First-principles data

YNiAl intermetallic in P-62m, no. 189 by GGA-PBEsol → formation energy -0.61 eV per atom